Relaxed structures from a DFT study of In on Hf's site near the interface of amorphous HfO2 on amorphous In3GaZn2O8

They can include metastable forms and reference structures, such as a clean host or a free molecule. Learned potentials proposed many of the starting structures, and made any amorphous part.

A periodic cell (Ga10Hf39In31O160Zn20, charge +1), relaxed in r2SCAN:
260
Lattice="11 0 0 0 11 0 0 0 26.6804" pbc="T T T"
O 4.333 5.842 0.32
In 1.565 9.299 0.284
O 5.191 0.062 0.601
O 3.386 8.376 0.642
Ga 0.835 4.057 0.699
In 9.532 1.832 0.91
O 10.505 5.389 0.877
Zn 5.023 1.971 1.118
O 0.306 7.809 1.113
O 6.954 5.302 1.416
O 7.446 9.653 1.438
O 8.802 7.318 1.544
Zn 6.853 7.391 1.454
In 9.55 9.373 1.808
O 0.525 2.653 1.916
O 1.939 5.055 1.914
In 4.775 9.514 1.968
O 0.597 10.221 1.958
In 1.766 0.984 2.144
In 3.62 6.532 2.099
Zn 7.141 0.397 2.267
In 8.846 5.258 2.304
Ga 0.682 6.428 2.343
O 3.523 2.16 2.441
O 9.161 0.435 2.451
O 6.393 2.285 2.525
Zn 5.929 4.139 2.517
O 9.084 3.199 2.729
O 5.323 7.634 2.765
O 3.06 10.409 2.957
O 2.051 7.338 3.232
Zn 3.001 3.822 3.287
O 4.565 5.045 3.464
O 5.743 10.691 3.538
O 10.476 5.895 3.631
In 1.47 9.222 3.722
Zn 4.218 0.857 3.837
O 10.189 9.077 3.9
Zn 7.729 2.427 3.973
In 10.947 3.432 3.963
O 0.66 1.278 4.234
O 7.855 5.605 4.225
In 9.904 0.132 4.497
In 5.724 6.586 4.676
In 9.198 7.346 4.678
O 1.82 3.964 4.769
O 7.244 8.09 4.848
O 7.969 0.682 4.946
In 6.61 9.936 5.326
O 3.458 1.343 5.487
O 9.756 3.643 5.629
O 7.02 3.089 5.685
O 3.789 6.913 5.656
O 1.81 9.285 5.763
Ga 8.052 4.645 5.857
In 1.507 1.153 6.226
In 2.585 5.253 6.223
O 4.71 9.708 6.322
O 6.292 5.517 6.37
O 10.634 0.043 6.499
Ga 3.325 8.465 6.526
O 9.873 7.916 6.551
Ga 4.226 0.41 6.899
Zn 5.474 3.584 6.881
In 7.603 1.421 6.972
Zn 0.277 9.166 6.977
O 7.435 10.343 7.209
O 5.538 1.563 7.413
O 8.802 5.301 7.447
O 3.804 4.236 7.511
O 0.991 5.525 7.472
In 10.559 3.968 7.662
O 2.705 0.292 7.901
O 0.839 2.251 7.921
Ga 9.14 7.035 7.951
O 9.066 2.318 8.082
Zn 6.354 6.055 8.187
O 2.834 8.083 8.265
In 10.301 0.574 8.561
O 6.324 4.075 8.803
O 7.534 7.543 8.761
O 0.478 9.757 8.851
Zn 1.469 6.714 8.973
In 7.013 9.658 9.1
O 10.416 7.014 9.289
Zn 5.4 1.291 9.421
Zn 2.131 1.923 9.351
In 2.622 9.783 9.524
In 4.305 4.454 9.567
O 4.955 10.36 9.609
O 7.271 1.201 9.697
O 9.042 10.02 9.733
In 8.009 3.354 9.757
O 10.044 4.233 9.799
O 5.276 6.42 9.845
O 3.98 2.432 9.89
O 2.648 5.651 10.245
Ga 10.51 8.792 10.259
O 10.429 1.189 10.521
O 2.318 0.441 10.749
O 1.349 8.036 10.704
Ga 9.811 5.898 10.785
In 7.019 7.057 11.017
In 3.772 7.195 11.119
In 8.514 0.555 11.242
O 1.663 2.951 11.201
O 8.014 5.25 11.173
O 6.645 9.085 11.177
O 9.176 7.653 11.341
In 10.612 3.022 11.583
O 3.546 9.147 11.649
Ga 5.15 10.118 11.58
Zn 0.761 0.382 11.842
O 8.503 2.679 11.771
In 3.571 1.906 11.938
O 4.074 4.07 12.088
In 2.047 4.782 12.114
O 10.816 9.69 12.086
O 5.446 0.875 12.247
O 10.887 5.231 12.183
O 5.413 6.765 12.564
In 1.382 8.369 12.793
Zn 8.078 4.205 12.903
O 8.077 10.694 13.041
In 9.15 8.795 13.107
O 10.861 1.512 13.17
O 2.608 6.596 13.202
Ga 5.015 5.091 13.255
O 2.659 1.004 13.613
O 5.238 9.848 13.717
O 6.424 4.079 13.798
O 10.743 7.512 13.877
O 1.27 3.939 13.983
Zn 5.891 8.037 14.029
O 7.747 7.7 14.083
Hf 6.396 0.404 14.23
O 9.227 4.6 14.409
Hf 0.007 5.599 14.373
Zn 3.418 10.371 14.382
Zn 9.821 0.72 14.679
Hf 1.223 2.041 14.706
O 2.268 8.775 14.712
O 4.354 5.288 15.001
O 5.228 1.921 15.11
Hf 3.188 6.979 15.335
O 8.132 0.389 15.402
O 0.547 10.971 15.404
Zn 8.314 6.706 15.565
O 10.454 2.42 15.677
O 4.927 7.985 15.725
Hf 5.853 3.884 15.765
O 1.523 5.938 15.833
O 5.901 10.769 16.23
O 2.495 2.341 16.281
O 10.028 5.943 16.26
O 7.519 2.779 16.367
Hf 9.275 3.859 16.416
O 6.999 5.425 16.383
O 3.196 10.68 16.367
Hf 1.392 9.737 16.671
Hf 4.392 1.211 16.864
O 7.673 7.918 17.072
Hf 7.856 0.892 17.318
O 2.569 7.809 17.329
O 10.862 8.265 17.341
Hf 5.868 8.944 17.276
O 4.694 3.414 17.367
O 0.182 4.101 17.596
Hf 0.648 6.369 17.645
O 9.583 10.672 17.65
Hf 2.058 3.279 17.962
O 8.67 4.632 18.214
O 5.999 1.294 18.346
O 9.255 2.043 18.303
Hf 7.126 6.015 18.346
Hf 9.117 8.803 18.318
O 5.335 7.323 18.424
O 7.308 10.043 18.502
O 1.408 10.603 18.513
O 2.215 5.185 18.713
O 4.627 9.81 18.745
O 3.446 1.861 18.762
O 0.917 2.083 19.097
Hf 3.537 8.054 19.217
Hf 10.54 0.512 19.277
Hf 5.268 3.023 19.438
Hf 10.098 3.647 19.428
O 6.083 4.785 19.409
O 10.7 5.861 19.515
O 8.377 7.187 19.494
O 1.486 7.718 19.77
O 10.145 9.421 19.937
Hf 2.638 0.531 20.109
Hf 6.187 10.896 20.131
O 6.769 2.309 20.585
Hf 1.54 5.77 20.635
O 3.67 6.561 20.601
O 9.927 1.923 20.735
O 8.758 4.474 20.725
O 2.986 9.567 20.798
O 4.549 0.875 20.947
O 0.766 0.1 21.012
O 0.575 3.971 21.002
O 4.295 3.656 21.143
Hf 9.307 6.346 21.144
O 7.896 10.864 21.084
Hf 0.744 9.029 21.239
O 5.802 9.358 21.473
O 2.381 1.855 21.688
O 0.111 6.979 21.907
Hf 7.492 3.515 21.975
Hf 0.424 2.118 22.056
O 8.026 7.586 22.105
Hf 4.366 5.461 22.18
O 6.388 5.217 22.367
O 2.269 5.662 22.532
Hf 7.908 9.551 22.524
Hf 4.195 2.153 22.709
Hf 4.137 9.15 22.662
O 10.024 9.376 22.728
O 2.015 8.606 22.863
O 8.837 5.336 23.061
O 4.725 7.336 23.197
O 5.303 0.098 23.305
O 6.191 2.54 23.314
O 8.831 2.634 23.301
O 3.977 4.031 23.649
O 0.471 0.643 23.678
O 0.396 3.23 23.785
Hf 7.236 6.58 23.781
Hf 1.348 6.92 23.808
O 8.374 10.875 24.18
O 3.068 1.577 24.344
O 7.03 8.621 24.256
Hf 9.719 4.22 24.538
Hf 7.497 1.787 24.648
Hf 10.322 10.205 24.565
O 5.83 0.286 24.69
O 3.857 9.289 24.721
O 10.917 5.92 24.879
O 5.705 5.837 24.978
O 2.786 6.364 25.06
Hf 1.066 1.825 25.244
O 0.491 8.535 25.215
O 8.371 6.236 25.463
In 3.924 0.17 25.618
O 8.06 3.511 25.565
Hf 3.806 4.423 25.608
Hf 4.471 7.47 25.561
Hf 7.221 9.867 26.046
O 10.644 0.544 26.112
O 9.153 9.101 26.121
O 10.579 3.102 26.187
O 2.154 3.463 26.194
O 5.209 3.192 26.338
Zn 6.711 4.705 26.287
Hf 9.981 7.113 26.316
O 7.762 0.919 26.537
O 5.957 8.333 26.642
O 2.146 0.401 26.661

A periodic cell (Ga10Hf39In31O160Zn20, charge -1), relaxed in r2SCAN:
260
Lattice="11 0 0 0 11 0 0 0 26.6804" pbc="T T T"
O 4.29 5.717 0.343
In 1.739 9.277 0.281
O 5.292 10.826 0.465
Zn 6.051 1.606 0.655
O 3.481 8.265 0.733
Ga 0.804 4.111 0.765
O 10.472 5.415 0.91
In 9.64 1.831 0.972
O 0.359 7.829 1.141
O 6.947 5.227 1.449
Zn 6.871 7.315 1.441
O 7.454 9.672 1.52
O 8.817 7.319 1.582
In 9.634 9.381 1.782
In 1.957 1.018 1.944
O 0.55 2.62 1.907
O 0.724 10.263 1.921
Zn 5.54 3.913 2.01
O 1.877 5.074 2.034
In 4.858 9.501 2.008
In 3.623 6.501 2.122
In 8.823 5.251 2.344
Ga 0.692 6.495 2.422
O 9.268 0.401 2.484
O 6.378 2.136 2.538
O 3.535 2.269 2.474
Zn 7.29 0.253 2.661
O 9.123 3.2 2.769
O 5.372 7.592 2.766
O 3.161 10.46 2.907
O 2.091 7.385 3.286
Zn 2.97 3.83 3.385
O 4.597 4.982 3.386
Zn 4.341 1.005 3.726
O 10.479 5.915 3.671
In 1.566 9.313 3.696
O 5.732 10.614 3.676
Zn 7.669 2.53 3.924
O 10.257 9.09 3.891
In 10.963 3.409 3.984
O 0.661 1.327 4.284
O 7.892 5.608 4.265
In 9.958 0.134 4.522
In 5.773 6.465 4.603
In 9.231 7.377 4.675
O 7.981 0.655 4.89
O 1.804 3.924 4.889
O 7.258 8.03 4.917
O 3.511 1.31 5.44
In 6.612 9.855 5.421
O 7.041 3.085 5.675
O 9.774 3.667 5.664
O 3.836 6.873 5.673
O 1.861 9.269 5.756
Ga 8.075 4.647 5.877
In 1.551 1.264 6.208
In 2.594 5.268 6.268
O 6.283 5.471 6.373
O 4.745 9.667 6.444
O 10.68 0.058 6.52
Ga 3.351 8.428 6.527
O 9.894 7.949 6.56
Ga 4.237 0.405 6.866
In 7.634 1.42 6.905
Zn 5.481 3.57 6.885
Zn 0.327 9.187 6.962
O 7.51 10.354 7.232
O 5.57 1.543 7.401
O 3.799 4.196 7.527
O 8.789 5.327 7.472
O 0.989 5.546 7.501
In 10.555 3.99 7.677
O 2.719 0.342 7.887
O 0.839 2.284 7.931
Ga 9.127 7.072 7.942
O 9.051 2.31 8.084
Zn 6.36 6.059 8.171
O 2.835 8.079 8.273
In 10.314 0.576 8.556
O 7.514 7.57 8.749
O 6.324 4.065 8.811
O 0.497 9.757 8.858
Zn 1.452 6.731 8.992
In 7.022 9.698 9.12
Zn 2.136 1.941 9.344
O 10.389 7.021 9.293
Zn 5.407 1.3 9.402
In 2.644 9.812 9.49
In 4.311 4.454 9.573
O 4.953 10.373 9.61
O 7.269 1.164 9.737
O 9.057 10.02 9.747
In 8.002 3.328 9.758
O 10.025 4.231 9.803
O 5.268 6.424 9.824
O 3.989 2.433 9.893
O 2.645 5.642 10.238
Ga 10.51 8.793 10.256
O 10.43 1.202 10.512
O 2.309 0.451 10.73
O 1.321 8.001 10.707
Ga 9.783 5.899 10.781
In 7.002 7.063 11.003
In 3.751 7.199 11.096
O 1.651 2.959 11.189
O 7.988 5.25 11.17
O 6.637 9.094 11.184
In 8.543 0.55 11.27
O 9.15 7.651 11.342
In 10.602 3.029 11.593
O 3.527 9.153 11.604
Ga 5.136 10.127 11.581
Zn 0.765 0.38 11.841
O 8.489 2.682 11.776
In 3.556 1.916 11.931
O 4.058 4.073 12.089
In 2.027 4.787 12.11
O 10.803 9.689 12.075
O 5.425 0.89 12.249
O 10.862 5.235 12.174
O 5.386 6.767 12.54
In 1.351 8.35 12.781
Zn 8.044 4.208 12.907
O 10.809 1.496 13.148
In 9.133 8.785 13.109
O 8.082 10.692 13.068
O 2.58 6.587 13.186
Ga 4.979 5.106 13.264
O 2.599 0.985 13.562
O 5.207 9.848 13.676
O 6.393 4.105 13.809
O 10.716 7.504 13.872
O 1.22 3.918 13.953
Zn 5.868 8.041 13.994
O 7.72 7.69 14.074
Hf 6.353 0.425 14.23
Zn 3.38 10.365 14.335
O 9.202 4.585 14.409
Hf 10.976 5.589 14.377
Zn 9.77 0.702 14.677
Hf 1.173 2.021 14.689
O 2.244 8.771 14.664
O 4.305 5.299 14.998
O 5.198 1.937 15.102
Hf 3.133 6.999 15.348
O 8.067 0.469 15.412
O 0.473 10.93 15.376
Zn 8.285 6.717 15.581
O 10.427 2.416 15.659
O 4.897 7.975 15.682
Hf 5.804 3.91 15.784
O 1.489 5.908 15.826
O 2.457 2.369 16.217
O 10.002 5.962 16.246
O 5.842 10.758 16.17
O 3.11 10.718 16.284
O 7.474 2.832 16.39
Hf 9.263 3.864 16.429
O 6.921 5.478 16.387
Hf 1.362 9.739 16.681
Hf 4.332 1.201 16.852
O 7.65 7.964 17.047
Hf 5.816 8.944 17.209
Hf 7.793 0.946 17.336
O 4.619 3.427 17.347
O 2.487 7.836 17.266
O 10.797 8.302 17.377
O 0.156 4.125 17.573
Hf 0.657 6.431 17.654
O 9.482 10.706 17.666
Hf 2.047 3.332 17.9
O 9.257 2.111 18.223
O 8.639 4.675 18.2
O 5.94 1.289 18.301
Hf 9.045 8.828 18.343
Hf 7.081 6.035 18.354
O 5.316 7.407 18.443
O 4.498 9.922 18.52
O 7.228 10.046 18.529
O 1.294 10.688 18.471
O 3.361 1.876 18.67
O 2.195 5.198 18.712
O 0.907 2.164 19.113
Hf 10.502 0.587 19.223
O 5.982 4.82 19.333
Hf 5.233 3.002 19.446
Hf 10.075 3.704 19.419
Hf 3.62 8.177 19.405
O 10.695 5.893 19.491
O 8.353 7.208 19.489
O 1.506 7.741 19.741
O 10.02 9.502 20.002
Hf 2.51 0.699 20.117
Hf 5.904 10.711 20.052
O 6.856 2.454 20.46
Hf 1.54 5.797 20.64
O 4.532 1.068 20.714
O 9.835 1.963 20.675
O 8.73 4.532 20.706
O 3.63 6.582 20.65
O 2.72 9.733 20.737
O 5.083 9.055 20.912
O 0.636 0.207 21.012
O 0.484 4.013 21.038
O 4.296 3.695 21.139
Hf 9.308 6.372 21.146
Hf 0.716 9.09 21.199
O 7.339 10.677 21.402
O 2.295 1.961 21.725
Hf 7.505 3.506 21.949
O 0.117 6.99 21.873
Hf 0.298 2.163 22.093
O 8.029 7.635 22.077
Hf 4.411 5.503 22.218
O 6.429 5.215 22.348
O 2.267 5.639 22.533
Hf 3.914 9.15 22.641
Hf 4.147 2.158 22.684
Hf 8.232 9.537 22.669
O 1.976 8.553 22.814
O 10.253 9.394 22.802
O 4.13 0.066 23.068
O 8.862 5.403 23.068
O 6.225 2.363 23.198
O 8.98 2.628 23.175
O 4.876 7.347 23.245
O 4.094 4.08 23.633
O 0.627 0.695 23.74
O 0.465 3.28 23.815
Hf 7.223 6.609 23.78
Hf 1.373 6.866 23.842
O 8.688 10.94 24.211
O 7.286 8.667 24.26
Hf 9.742 4.221 24.509
Hf 7.594 1.675 24.55
O 3.246 1.985 24.62
Hf 10.541 10.254 24.704
O 3.772 9.113 24.818
O 6.211 0.212 24.867
O 10.92 5.933 24.9
O 5.755 5.773 25.001
O 2.818 6.252 25.037
In 4.125 0.14 25.302
Hf 1.188 1.927 25.285
O 8.011 3.52 25.35
O 0.599 8.506 25.259
O 8.382 6.264 25.489
Hf 3.88 4.25 25.618
Hf 4.476 7.362 25.605
Hf 7.193 9.866 26.111
O 10.814 0.592 26.205
O 10.567 3.147 26.188
O 9.266 9.164 26.218
O 2.133 3.564 26.304
Zn 6.884 4.783 26.268
Hf 10.002 7.125 26.355
O 2.346 0.332 26.525
O 7.883 1.093 26.613
O 5.324 3.246 26.638
O 6.089 8.196 26.552

A periodic cell (Ga10Hf39In31O160Zn20, charge -1), relaxed in r2SCAN:
260
Lattice="11 0 0 0 11 0 0 0 26.6804" pbc="T T T"
In 1.756 9.269 0.232
O 4.339 5.715 0.329
O 5.223 10.996 0.587
O 3.485 8.261 0.741
Ga 0.836 4.088 0.758
O 10.519 5.402 0.922
In 9.635 1.837 0.951
Zn 5.066 1.871 1.073
O 0.44 7.785 1.11
O 7.009 5.312 1.433
Zn 6.927 7.41 1.434
O 7.458 9.626 1.504
O 8.879 7.337 1.59
In 9.627 9.404 1.783
O 0.582 2.615 1.928
O 0.704 10.208 1.905
In 1.885 0.957 1.974
O 1.94 5.048 2.008
In 4.854 9.499 1.979
In 3.662 6.499 2.101
Zn 7.196 0.417 2.219
In 8.888 5.266 2.339
O 3.575 2.164 2.42
Zn 5.917 4.122 2.436
Ga 0.736 6.463 2.404
O 9.227 0.423 2.485
O 6.42 2.281 2.521
O 9.143 3.207 2.775
O 5.391 7.604 2.772
O 3.131 10.42 2.947
Zn 3.026 3.8 3.297
O 2.123 7.336 3.305
O 4.602 5.018 3.475
O 5.794 10.712 3.555
O 10.515 5.925 3.673
In 1.538 9.248 3.694
Zn 4.258 0.872 3.823
O 10.264 9.091 3.891
Zn 7.743 2.42 3.962
In 10.993 3.394 3.983
O 7.894 5.626 4.244
O 0.685 1.287 4.268
In 9.946 0.131 4.506
In 5.772 6.575 4.661
In 9.24 7.38 4.665
O 1.86 3.928 4.806
O 7.283 8.091 4.904
O 8.014 0.695 4.962
In 6.644 9.948 5.321
O 3.5 1.351 5.482
O 9.796 3.665 5.649
O 7.051 3.098 5.681
O 3.842 6.912 5.685
O 1.849 9.298 5.756
Ga 8.088 4.651 5.855
In 1.539 1.182 6.221
In 2.609 5.268 6.212
O 4.745 9.711 6.34
O 6.31 5.508 6.368
O 10.661 0.047 6.518
Ga 3.354 8.472 6.522
O 9.9 7.938 6.553
Ga 4.254 0.418 6.893
Zn 5.493 3.594 6.865
In 7.626 1.434 6.962
Zn 0.317 9.179 6.968
O 7.458 10.358 7.213
O 5.562 1.576 7.417
O 3.817 4.233 7.501
O 8.81 5.317 7.456
O 1.012 5.539 7.468
In 10.575 3.986 7.667
O 2.727 0.312 7.892
O 0.85 2.267 7.921
Ga 9.138 7.059 7.936
O 9.075 2.329 8.089
Zn 6.36 6.065 8.175
O 2.843 8.097 8.263
In 10.315 0.581 8.559
O 6.329 4.082 8.807
O 7.531 7.559 8.751
O 0.495 9.762 8.856
Zn 1.467 6.729 8.965
In 7.021 9.68 9.098
Zn 2.131 1.941 9.348
O 10.408 7.023 9.282
Zn 5.412 1.313 9.422
In 2.639 9.803 9.509
In 4.307 4.464 9.553
O 4.966 10.382 9.596
O 7.281 1.198 9.712
O 9.052 10.029 9.732
In 8.013 3.355 9.754
O 10.043 4.241 9.799
O 5.268 6.433 9.824
O 3.983 2.445 9.887
O 2.642 5.646 10.228
Ga 10.51 8.798 10.25
O 10.43 1.204 10.516
O 2.31 0.456 10.733
O 1.334 8.015 10.7
Ga 9.797 5.908 10.776
In 7.005 7.064 11.004
In 3.749 7.196 11.103
O 1.649 2.962 11.186
O 8.001 5.258 11.167
O 6.645 9.096 11.171
In 8.532 0.56 11.256
O 9.161 7.66 11.33
In 10.601 3.034 11.596
O 3.54 9.158 11.591
Ga 5.147 10.13 11.57
Zn 0.765 0.387 11.847
O 8.49 2.691 11.77
In 3.557 1.923 11.931
O 4.054 4.079 12.089
In 2.026 4.79 12.106
O 10.804 9.693 12.068
O 5.43 0.896 12.231
O 10.866 5.243 12.174
O 5.389 6.77 12.539
In 1.346 8.351 12.778
Zn 8.045 4.214 12.905
In 9.131 8.795 13.101
O 8.077 10.7 13.054
O 10.807 1.503 13.151
O 2.584 6.592 13.175
Ga 4.977 5.11 13.265
O 2.6 0.993 13.561
O 5.208 9.857 13.669
O 6.393 4.107 13.801
O 10.712 7.509 13.869
O 1.217 3.922 13.951
Zn 5.868 8.049 13.99
O 7.721 7.692 14.061
Hf 6.354 0.431 14.226
Zn 3.38 10.372 14.334
O 9.203 4.588 14.408
Hf 10.974 5.593 14.377
Zn 9.77 0.71 14.681
Hf 1.173 2.026 14.693
O 2.246 8.776 14.656
O 4.307 5.305 14.999
O 5.196 1.94 15.093
Hf 3.131 7.005 15.348
O 8.067 0.46 15.406
O 0.473 10.935 15.371
Zn 8.284 6.725 15.575
O 10.425 2.42 15.666
O 4.895 7.982 15.675
Hf 5.809 3.911 15.78
O 1.485 5.914 15.823
O 2.455 2.385 16.219
O 9.998 5.965 16.247
O 5.84 10.765 16.167
O 3.105 10.729 16.281
O 7.477 2.826 16.383
Hf 9.258 3.872 16.432
O 6.931 5.475 16.382
Hf 1.359 9.744 16.681
Hf 4.333 1.21 16.851
O 7.647 7.965 17.041
Hf 5.813 8.948 17.206
Hf 7.79 0.942 17.334
O 4.637 3.422 17.344
O 2.485 7.843 17.259
O 10.794 8.304 17.374
O 0.143 4.125 17.579
Hf 0.652 6.434 17.656
O 9.479 10.708 17.665
Hf 2.03 3.332 17.907
O 9.241 2.105 18.246
O 8.631 4.673 18.206
O 5.941 1.289 18.304
Hf 9.041 8.829 18.34
Hf 7.077 6.037 18.353
O 5.314 7.408 18.435
O 4.493 9.923 18.514
O 7.223 10.045 18.523
O 1.285 10.692 18.467
O 3.355 1.882 18.665
O 2.188 5.2 18.706
O 0.893 2.161 19.117
Hf 10.488 0.587 19.235
O 5.981 4.824 19.336
Hf 10.06 3.704 19.433
Hf 3.617 8.178 19.404
Hf 5.238 3.003 19.45
O 10.685 5.894 19.492
O 8.346 7.209 19.491
O 1.5 7.74 19.735
O 10.017 9.506 19.994
Hf 5.896 10.707 20.05
Hf 2.504 0.695 20.105
O 6.842 2.446 20.491
Hf 1.536 5.8 20.64
O 3.63 6.578 20.637
O 4.524 1.064 20.705
O 9.828 1.968 20.706
O 8.717 4.522 20.723
O 2.713 9.731 20.73
O 5.071 9.048 20.907
O 0.634 0.205 21.008
O 0.487 4.018 21.035
O 4.291 3.697 21.131
Hf 9.3 6.364 21.148
Hf 0.706 9.091 21.195
O 7.334 10.662 21.39
O 2.295 1.959 21.708
O 0.109 6.993 21.872
Hf 7.503 3.482 21.991
Hf 0.315 2.166 22.095
O 8.037 7.63 22.092
Hf 4.422 5.508 22.204
O 6.435 5.208 22.369
O 2.273 5.654 22.528
Hf 3.899 9.157 22.639
Hf 4.151 2.151 22.676
Hf 8.212 9.541 22.683
O 1.959 8.567 22.811
O 10.229 9.409 22.793
O 4.159 0.06 23.059
O 8.877 5.383 23.079
O 6.202 2.372 23.248
O 8.916 2.627 23.273
O 4.839 7.36 23.257
O 4.069 4.088 23.608
O 0.611 0.692 23.724
O 0.444 3.275 23.82
Hf 7.268 6.593 23.807
Hf 1.373 6.871 23.837
O 8.65 10.942 24.241
O 7.303 8.644 24.283
O 3.201 1.948 24.564
Hf 9.725 4.221 24.553
Hf 7.529 1.697 24.681
Hf 10.521 10.263 24.694
O 3.731 9.133 24.838
O 6.195 0.165 24.885
O 10.949 5.917 24.91
O 5.782 5.794 25.001
O 2.817 6.28 25.05
O 0.59 8.507 25.234
In 4.145 0.155 25.312
Hf 1.194 1.912 25.27
O 8.051 3.512 25.495
O 8.43 6.254 25.492
Hf 3.862 4.281 25.58
Hf 4.494 7.382 25.587
Hf 7.257 9.896 26.094
O 10.851 0.574 26.204
O 10.605 3.135 26.207
O 9.296 9.156 26.218
O 2.167 3.526 26.311
Zn 6.763 4.688 26.309
O 5.314 3.151 26.363
Hf 10.045 7.128 26.353
O 2.368 0.341 26.558
O 6.049 8.278 26.572
O 7.945 0.967 26.654
